Simulation summary

Compound & Case & Functional & Smallest silicon-fluorine bond distance [Å] & Maximum bond length d$_{max}$(Si–F) [Å] & Silicon–silicon distance [Å] \\
\hline
gaseous Si2F6⁻ & doublet, anion of: hexafluorodisilane & ωB97X-D3(BJ) & 1.628 & 1.648 & 2.420 \\